DFT results

LAK on r²SCAN geometries gives an H atom (neighbours In at 1.89 Å (which has 5 O), In at 2.01 Å (4 O); nearest O at 2.58 and 2.60 Å) at an O vacancy holding two H (charge 0; as two H on metals; the missing O was bonded to 3 In and 1 Zn; nearest metals Zn at 1.9 Å, In at 2.2 Å, In at 2.2 Å, In at 2.3 Å and Zn at 3.0 Å) in amorphous form of InGaZnO4 (remark: such values missed their lab check, which had only other elements; a learned potential made the glass) a ²H quadrupole coupling constant C_Q of 0.055 MHz and an EFG asymmetry parameter η of 0.17.